According to DFT (r2SCAN), the aluminum hafnium nitride Al2Hf3N5 in P3m1, No. 156 has a density of 9.67 g/cm³, an energy above competing phases of 186 meV/atom, a cohesive energy of 6.64 eV/atom and a states at Fermi level of 0.26 per eV per atom.
At the PBEsol+DMFT at 600 K with a fixed double counting, paramagnetic level, the La-Fe-Al compound LaFe4Al8 in P1, No. 1 (double counting: fixed, kelvin: 600) shows a paramagnet's gap by DMFT of 0.0 eV, a lasting local moment by DMFT of 2.00 μB and an instantaneous local moment by DMFT of 2.44 μB.